1. (010) InGa2AlBi2Sb2 surface [No. 42]: r2SCAN surface energy 0.45 J/m2